We ran PBEsol on tetragonal In2GaAs3 in I-4m2, No. 119 (-3% biaxial strain parallel to (001)) and found that its energy relative to the unstrained cell is 13.40 meV/atom and its mean in-plane stress, positive in tension is -2.780 GPa.

We ran LDA on orthorhombic SnPb2SiGe4 in Amm2, No. 38 (+1.5% biaxial strain parallel to (010), zero out-of-plane strain) and found that its energy relative to the unstrained cell is 4.822 meV/atom and its mean in-plane stress, positive in tension is 1.880 GPa.

We ran non-SCC DFTB (tight binding) on w-BN in P63mc, No. 186 (uniaxially strained by +1% along [0001]) and found that its energy relative to the unstrained cell is 1.320 meV/atom and its uniaxial stress, positive in tension is 6.508 GPa.

We ran PET-MAD-S 1.6 (machine-learned potential) on monoclinic GeSi2O6 in C2, No. 5 (+2% biaxial strain parallel to (001)) and found that its energy relative to the unstrained cell is 2.619 meV/atom and its mean in-plane stress, positive in tension is 1.593 GPa.

When a sheet of WS2 (+1.6% biaxial strain in its plane) is calculated with PET-OMat-S (machine-learned potential), the energy relative to the unstrained cell is 7.627 meV/atom and the mean in-plane stress, positive in tension is 2.543 N/m.

We ran vdW-DF2 on orthorhombic CdHgBe3Se5 in Imm2, No. 44 (uniaxially strained by +2.4% along [100]) (remark: doubtful: it includes the strain energy of another functional's geometry) and found that its energy relative to the unstrained cell is 25.42 meV/atom.

We ran LDA on zinc-blende ZnS in F-43m (+2% uniaxial strain along [111], other dimensions held) and found that its energy relative to the unstrained cell is 2.793 meV/atom.

We ran MACE-MPA-0 (machine-learned potential) on cubic Li2RhAl in F-43m, No. 216 (uniaxial strain ∥ [110]: +3.6%, transverse dimensions constant) and found that its energy relative to the unstrained cell is 7.571 meV/atom and its uniaxial stress, positive in tension is 4.810 GPa.

We ran PET-OMat-S (machine-learned potential) on m-ZrO2 ([010], [001] shear strain component = +2.4%) and found that its energy relative to the unstrained cell is 1.734 meV/atom and its shear stress is 1.921 GPa.

We ran LDA on monoclinic BiSbTe3 in P21/m, No. 11 (+1% biaxial strain parallel to (001)) and found that its energy relative to the unstrained cell is 1.281 meV/atom and its mean in-plane stress, positive in tension is 0.626 GPa.

We ran PBEsol on In3P2Sb in Imm2 (+4.5% shear strain between [010] and [100]) and found that its energy relative to the unstrained cell is 3.174 meV/atom and its shear stress is 0.802 GPa.

When trigonal HfSSe in P3m1, No. 156 (+1% biaxial strain parallel to (0001)) is calculated with LDA, the energy relative to the unstrained cell is 2.277 meV/atom and the mean in-plane stress, positive in tension is 1.649 GPa.